PET-OMat-S (machine-learned potential) gives VGaO3 in R32 a shear modulus (Hill average) of 73.45 GPa, a Young's modulus (Hill average) of 195.8 GPa, an elastic constant C11 of 315.9 GPa, an elastic constant C12 of 170.1 GPa, an elastic constant C13 of 129.4 GPa and an elastic constant C33 of 277.4 GPa.
MEAM (force field) gives Mn2FeCo in Immm a shear modulus (Hill average) of 51.43 GPa, a Young's modulus (Hill average) of 140.2 GPa, a Poisson's ratio (Hill average) of 0.363, a longitudinal speed of sound in a polycrystal of 5.496 km/s, a transverse speed of sound in a polycrystal of 2.550 km/s and an elastic Debye temperature of 375.7 K.
PET-MAD-S 1.6 (machine-learned potential) gives Mg4SiGe in P4/mmm a shear modulus (Hill average) of 47.69 GPa, a Young's modulus (Hill average) of 112.2 GPa, an energy of mixing from Mg2Ge and Mg2Si in the Fm-3m structure of -0.315 meV/atom, a Poisson's ratio (Hill average) of 0.176, a longitudinal speed of sound in a polycrystal of 6.869 km/s and a transverse speed of sound in a polycrystal of 4.306 km/s.
SevenNet-l3i5+D3(BJ) (machine-learned potential) gives InGaAl2O6 in R3 a shear modulus (Hill average) of 103.7 GPa, a Young's modulus (Hill average) of 265.3 GPa, a highest zone-centre vibration of the computed cell of 698.9 cm⁻¹, an energy of mixing from GaAlO3 and InAlO3 in the R3c structure of 16.11 meV/atom, a Poisson's ratio (Hill average) of 0.279 and a longitudinal speed of sound in a polycrystal of 7.734 km/s.
SevenNet-0 (machine-learned potential) predicts that BiSc2SbSe2Te4 in Pm has a shear modulus (Hill average) of 7.04 GPa, a Young's modulus (Hill average) of 18.11 GPa, a highest zone-centre vibration of the computed cell of 187.5 cm⁻¹ and an energy of mixing from BiSb3Se2Te4 and BiSc3Se2Te4 in the P1 structure of 36.05 meV/atom.
PET-MAD-S 1.6 (machine-learned potential) gives W2MoGeSi5 in Fmm2 a shear modulus (Hill average) of 165.1 GPa, a Young's modulus (Hill average) of 384.7 GPa, a Poisson's ratio (Hill average) of 0.165, a longitudinal speed of sound in a polycrystal of 6.692 km/s, a transverse speed of sound in a polycrystal of 4.238 km/s and an elastic Debye temperature of 581.7 K.
MACE-MPA-0 (machine-learned potential) predicts that Li2PNO6 in R32 has a shear modulus (Hill average) of 11.58 GPa, a Young's modulus (Hill average) of 30.55 GPa, an elastic constant C11 of 64.73 GPa, an elastic constant C12 of 26.57 GPa, an elastic constant C13 of 3.55 GPa and an elastic constant C33 of 60.46 GPa.
PBE gives SnGe2SeTe2 in P3m1 a shear modulus (Hill average) of 22.26 GPa, a Young's modulus (Hill average) of 54.51 GPa, an elastic constant C11 of 82.33 GPa, an elastic constant C12 of 19.30 GPa and an elastic constant C13 of 19.74 GPa.
MACE-MPA-0 (machine-learned potential) gives Y4O4TeSe in Cmmm a shear modulus (Hill average) of 23.36 GPa, a Young's modulus (Hill average) of 63.17 GPa, a highest zone-centre vibration of the computed cell of 556.5 cm⁻¹, a Poisson's ratio (Hill average) of 0.352, a longitudinal speed of sound in a polycrystal of 4.278 km/s and a transverse speed of sound in a polycrystal of 2.044 km/s.
MACE-MPA-0 (machine-learned potential) predicts that Ga7AsSb6 in R3m has a shear modulus (Hill average) of 25.49 GPa, a Young's modulus (Hill average) of 65.29 GPa, an elastic constant C11 of 90.45 GPa, an elastic constant C12 of 32.63 GPa, an elastic constant C13 of 25.57 GPa and an elastic constant C33 of 98.42 GPa.
LDA predicts that B2PN in P-4m2 has a shear modulus (Hill average) of 222.6 GPa, a Young's modulus (Hill average) of 510.8 GPa, an elastic constant C11 of 538.0 GPa and an elastic constant C12 of 41.45 GPa.
PET-OMat-S (machine-learned potential) predicts that Ti2VN3 in I4/mmm has a shear modulus (Hill average) of 152.1 GPa, a Young's modulus (Hill average) of 381.8 GPa, an elastic constant C11 of 486.8 GPa, an elastic constant C12 of 206.8 GPa, an elastic constant C13 of 120.2 GPa and an elastic constant C33 of 479.2 GPa.
PET-OMat-S (machine-learned potential) gives Na4Fe3ZnAs4 in Pmm2 a shear modulus (Hill average) of 22.52 GPa, a Young's modulus (Hill average) of 56.61 GPa and a Poisson's ratio (Hill average) of 0.257.
PET-OMat-S (machine-learned potential) gives Ni6Al5In4 in R3 a shear modulus (Hill average) of 65.01 GPa, a Young's modulus (Hill average) of 163.5 GPa, a highest zone-centre vibration of the computed cell of 338.1 cm⁻¹, an energy of mixing from Ni2In3 and Ni2Al3 in the P-3m1 structure of 47.16 meV/atom, a Poisson's ratio (Hill average) of 0.258 and a longitudinal speed of sound in a polycrystal of 5.465 km/s.
MACE-MPA-0 (machine-learned potential) predicts that Co4HfZrSi2Ge2 in Amm2 has a shear modulus (Hill average) of 80.35 GPa, a Young's modulus (Hill average) of 208.5 GPa, a highest zone-centre vibration of the computed cell of 407.6 cm⁻¹, an energy of mixing from Co4HfZrSi4 and Co4HfZrGe4 in the Cmmm structure of 0.991 meV/atom, a Poisson's ratio (Hill average) of 0.297 and a longitudinal speed of sound in a polycrystal of 5.776 km/s.
rigid-ion Morse (force field) gives Co2TiSnO6 in R3 a shear modulus (Hill average) of 66.25 GPa, a Young's modulus (Hill average) of 172.9 GPa, a highest zone-centre vibration of the computed cell of 765.4 cm⁻¹, an energy of mixing from CoTiO3 and CoSnO3 in the R-3 structure of 1.436 meV/atom, a Poisson's ratio (Hill average) of 0.305 and a longitudinal speed of sound in a polycrystal of 6.425 km/s.
PET-OMat-S+D3(BJ) (machine-learned potential) gives In3Ga3Se2Te4 in Cm a shear modulus (Hill average) of 13.00 GPa, a Young's modulus (Hill average) of 32.67 GPa and a Poisson's ratio (Hill average) of 0.256.
MACE-MPA-0 (machine-learned potential) gives In4Ga2P3Sb2As in Cm a shear modulus (Hill average) of 24.40 GPa, a Young's modulus (Hill average) of 63.73 GPa, a highest zone-centre vibration of the computed cell of 319.5 cm⁻¹, an energy of mixing from In4Ga2P3Sb3 and In4Ga2P3As3 in the Cm structure of 7.546 meV/atom, a Poisson's ratio (Hill average) of 0.306 and a Vickers hardness (empirical estimate) of 3.685 GPa.
MACE-MPA-0+D3(BJ) (machine-learned potential) predicts that Al6Ga2Te3Se5 in Pm has a shear modulus (Hill average) of 17.51 GPa, a Young's modulus (Hill average) of 44.02 GPa, a highest zone-centre vibration of the computed cell of 402.3 cm⁻¹ and a Poisson's ratio (Hill average) of 0.257.
PBEsol predicts that In4GaP2As3 in R3m (remark: doubtful) has a shear modulus (Hill average) of 26.15 GPa, a Young's modulus (Hill average) of 68.62 GPa, an elastic constant C11 of 96.89 GPa, an elastic constant C12 of 48.43 GPa, an elastic constant C13 of 35.19 GPa and an elastic constant C33 of 116.0 GPa.
r2SCAN gives MgZnO2 in P4/mmm a shear modulus (Hill average) of 103.0 GPa, a Young's modulus (Hill average) of 259.3 GPa, an energy of mixing from MgO and ZnO in the Fm-3m structure of -4.572 meV/atom, a Poisson's ratio (Hill average) of 0.259, a longitudinal speed of sound in a polycrystal of 7.727 km/s and a transverse speed of sound in a polycrystal of 4.406 km/s.
MACE-MPA-0 (machine-learned potential) gives Co2Cu in P-3m1 a shear modulus (Hill average) of 87.34 GPa, a Young's modulus (Hill average) of 224.9 GPa, an elastic constant C11 of 323.9 GPa, an elastic constant C12 of 129.1 GPa, an elastic constant C13 of 86.01 GPa and an elastic constant C33 of 338.5 GPa.
PET-OMAD-S (machine-learned potential) gives Ti2MoWSi8 in C222 a shear modulus (Hill average) of 119.0 GPa, a Young's modulus (Hill average) of 289.0 GPa, a highest zone-centre vibration of the computed cell of 441.9 cm⁻¹, an energy of mixing from TiWSi4 and TiMoSi4 in the F222 structure of -0.537 meV/atom, a Poisson's ratio (Hill average) of 0.214 and a longitudinal speed of sound in a polycrystal of 7.295 km/s.
PET-OMat-S (machine-learned potential) predicts that Cd3SSeTe in P3m1 has a shear modulus (Hill average) of 13.67 GPa, a Young's modulus (Hill average) of 37.05 GPa, an elastic constant C11 of 63.05 GPa, an elastic constant C12 of 35.67 GPa, an elastic constant C13 of 27.78 GPa and an elastic constant C33 of 75.44 GPa.